First-principles data

Formula; Symmetry; System; Method; Remark; Result
Rb2AgIrF6; Fm-3m; -; ωB97X; -; calculated VBM–CBM gap 9.18 eV
In2Al2Te3S3; Cm; -; r2SCAN+D3(BJ); -; "m_h* (harmonic average over directions) 0.474 m0; ω_max(Γ) of the simulation cell 450.6 cm-1"
Co3NiAl8; Pm-3m; -; PET-OMat-S (machine-learned potential); -; "transverse acoustic velocity v_T in polycrystalline form 3.307 km s⁻¹; Debye temperature from elastic wave velocities 445.9 K"
RuPt2RhAl2; P-4m2; -; mBEEF; -; V/N 16.6 Å³/atom
TiCo2In; Fm-3m; -; GGA-PBEsol; -; formation energy per atom -0.29 eV/atom
CaSiAs2; I-42d; -; GGA-PBEsol; -; m_h* (harmonic average over directions) 0.249 m0
BaZrO3 (barium zirconium oxide); I4/mcm; sheared by +4.5% between the [110] and [001] axes; r2SCAN+D3(BJ)-ATM; -; "E(ε) − E(0) 8.345 meV atom⁻¹; shear stress τ 4.078 GPa"
MAX-phase Hf2AlC; -; -; r²SCAN; without LO-TO splitting; highest phonon wavenumber at q = 0 (without LO–TO splitting) 601 cm-1
SrCdSbH; P3m1; on the lattice of SrZnSbH; DD-r2SCANH; -; calculated VBM–CBM gap 1.81 eV
TaV2W3; Amm2; lattice fixed to that of TaNb2W3; r²SCAN; -; electron-phonon resistivity at 300 K 19.6 micro-ohm cm
GaAlB2Sb4; Amm2; -; GGA-PBEsol; -; V/N 23.0 Å³/atom
half-Heusler TaRhSn; -; -; PET-OMAD-S (machine-learned potential); -; V/N 19.1 Å³/atom
TlIn3H4S4; P1; -; r2SCAN+D3(BJ); without LO-TO splitting; highest phonon wavenumber at q = 0 (without LO–TO splitting) 4362 cm-1
Nb3Au; Cmmm; -; HSE; doubtful: it includes the strain energy of another functional's geometry; formation energy per atom -0.11 eV/atom
AgMnO2; C2/m; -; WC; not the ground state; "mean density of states in a window of roughly ±0.2 eV centred on E_F 0.106 states/eV per atom; degree of spin polarisation around E_F 42.47 %; max. atomic spin moment m_s 3.412 μB"
PdPt2TeS5; Cm; -; DFT-LDA; -; mean density of states in a window of roughly ±0.4 eV centred on E_F 0.264 states/eV per atom
InCdVBr6; P312; on the lattice of InMnVBr6; HISS; -; magnetic moment per atom 0.22 μB per atom
Pb2SnGeP4; I-4; -; r²SCAN; -; "density ρ 5.879 g/cm3; average distance from each atom to its closest neighbor 2.504 Å; a-axis length 6.859 Å; unit-cell parameter c 8.762 Å; average Pb-site bond length (4 nearest neighbors) 2.940 Å"
Li2LaS3; P-3m1; -; r²SCAN; -; lowest zone-center optical phonon frequency (negative if imaginary) -26.35 cm-1
YFe2Si2; I4/mmm; -; GGA-PBEsol; -; lowest zone-center optical phonon frequency (negative if imaginary) 166.4 cm-1
MnZn3O4; P-43m; -; HSE; -; formation energy per atom -1.61 eV/atom
LiCuSc2Te4; I-42m; -; SevenNet-0 (machine-learned potential); -; "elastic constant C44 11.71 GPa; ν (Hill average) 0.390; longitudinal wave velocity of the polycrystalline aggregate 3.299 km s⁻¹; transverse acoustic velocity v_T in polycrystalline form 1.403 km s⁻¹; Debye temperature from elastic wave velocities 147.5 K"
Pd4ZnCuAl2; Cmmm; -; r2SCAN+SOC; -; V/N 13.8 Å³/atom
W3Se4Te2; P-3m1; -; r²SCAN; -; calculated VBM–CBM gap 0.00 eV
MgZn2S2Se; P3m1; -; GGA-PBEsol; -; calculated VBM–CBM gap 1.73 eV
WTi5N3; P3m1; lattice fixed to that of WMo5N3; GGA-PBEsol; -; calculated VBM–CBM gap 0.00 eV
LiHgSeI; R3m; -; r²SCAN; -; "a-axis length 4.430 Å; unit-cell parameter c 21.79 Å; density ρ 5.561 g/cm3; average distance from each atom to its closest neighbor 2.620 Å"
double perovskite tricalcium tungstate; -; (100) biaxial strain, ε = -1.2%; HSE; -; lowest zone-center optical phonon frequency (negative if imaginary) 77.25 cm-1
KBaAs; P63/mmc; -; GGA-PBEsol; without LO-TO splitting; highest phonon wavenumber at q = 0 (without LO–TO splitting) 145 cm-1
SrMgPdGe2; I-4m2; -; r²SCAN; -; "a-axis length 4.314 Å; unit-cell parameter c 11.17 Å; density ρ 5.808 g/cm3; average distance from each atom to its closest neighbor 2.722 Å"
Al2AsSb; Pmn21; -; GGA-PBEsol; doubtful; ε(0) 12.9
Ca3AsFBr2; P4/mmm; -; GGA-PBEsol; -; "elastic constant C13 10.71 GPa; elastic constant C33 87.72 GPa; elastic constant C44 18.11 GPa; ν (Hill average) 0.231; longitudinal wave velocity of the polycrystalline aggregate 4.733 km s⁻¹; transverse acoustic velocity v_T in polycrystalline form 2.800 km s⁻¹"